Calculated properties

rocksalt SnS (Fm-3m, no. 225); PBEsol; formation energy -0.46 eV/atom; vs experiment: SnS (Pnma): formation enthalpy = -100 kJ/mol (298 K)